DFT results

At the HISS level, a regular Hf atom (as a self-trapping site) near the interface of HfO2/SiO2 on Si(001) (model 2) (5.0 Å into the amorphous HfO2 from interface 2, the first interface of SiO2 with HfO2, at a site bonded to 6 O, Fermi level at the VBM of Si) (remark: one site in one model; not checked against measurements) shows a formation energy from the neutral site as built (charge 0) of 0.00 eV.